When BaMn₆O₁₂ [C2/m, No. 12] is calculated with r2SCAN+U, the stiffness coefficient c46 is -2.9 GPa.